First-principles data

compound, symmetry, case, theory, remark, result
GaPSi, R3m, -, DFT-r2SCAN, -, volume 20.2 Å3/atom
STi2, P63/mmc, on the lattice of Ti2Se, DFT-PBEsol, -, lowest Γ-point phonon frequency excluding acoustic modes (imaginary reported as negative) 100.7 1/cm
AlPdPt2, Fmmm, -, BLYP, doubtful: it includes the strain energy of another functional's geometry, formation energy from the elements -0.64 eV per atom
SrPt4Ag, F-43m, -, DFT-HSE06, -, volume 18.5 Å3/atom
Br4CsHfI2Rb, Cm, -, PET-MAD-S 1.6 (machine-learned potential), -, volume 38.3 Å3/atom
Ca5NbO6, C2/m, +2.4% uniaxial strain along [100], DFT-PBEsol, without LO-TO splitting, highest-frequency Γ mode without LO–TO splitting 428 1/cm
Y6AlGaN2, Fm-3m, -, PET-OMat-S (machine-learned potential), -, transverse sound velocity v_t of the polycrystalline aggregate 3.647 km/s; Debye temperature derived from elastic moduli 430.0 K
Sr4BiMoH4, Cmmm, -, DFT-r2SCAN, -, average distance d_avg from Mo to the 20 nearest atoms 3.894 Å
Hg2S2Se2Ti, Fmm2, -, PET-OMat-S (machine-learned potential), -, Hill-averaged shear modulus G_H 10.55 GPa; aggregate Young's modulus Y (VRH) 27.29 GPa; Hill-averaged Poisson ratio 0.293; longitudinal wave velocity of the polycrystalline aggregate 2.537 km/s; transverse sound velocity v_t of the polycrystalline aggregate 1.372 km/s; Debye temperature derived from elastic moduli 149.4 K
NbRu2Ta3W2, Pmm2, -, PET-OMat-S (machine-learned potential), -, volume 16.6 Å3/atom
AlAs2Ga3Sb2, Pmm2, -0.8% biaxial strain in the (100) plane, DFT-HSE06, -, lowest Γ-point phonon frequency excluding acoustic modes (imaginary reported as negative) 55.34 1/cm
Ag2MgS4Sn, P-42m, -1% biaxial strain in the (001) plane, DFT-HSE06, -, unit-cell parameter a 5.606 Å; lattice parameter c 6.085 Å; calculated density 4.229 g/cc; mean nearest-neighbour (NN) spacing 2.455 Å; minimum first-shell distance around S 2.410 Å; longest S bond length in the first coordination shell 2.567 Å
LaOY3, P4/mmm, -, MACE-MPA-0 (machine-learned potential), -, Debye temperature derived from elastic moduli 296.2 K
ZrNbSi2, P21/m, -, DFT-r2SCAN, -, DOS within ~0.2 eV of E_F 0.441 states/eV per atom
Al2ZrTi, P4mm, -, WC, -, calculated energy band gap 0.00 eV
As4Se3Te3, Cm, -1% biaxial strain in the (100) plane, rVV10, -, volume 26.9 Å3/atom